| Compound | Space group | Method | Formation enthalpy [eV per atom] |
|---|---|---|---|
| AlAs₃Ga₃P | P3m1 | r²SCAN | -0.50 |